First-principles data

triclinic Ti₂SiGeN₄O₂ (P1, #1) by GGA-PBEsol → bulk modulus B0 94 GPa
monoclinic Zn₂ZrTiO₆ (C2/m, #12) by MACE-MPA-0+D3(BJ) (machine-learned potential) → bulk modulus B0 134 GPa
monoclinic Ge₂SnSiO₈ (Pm, #6) by MACE-MPA-0+D3(BJ) (machine-learned potential) → bulk modulus B0 223 GPa
rhombohedral ordered GaTe₀.₅S₀.₅ (R3m, #160) by PET-OMat-S+D3(BJ) (machine-learned potential) → bulk modulus B0 28 GPa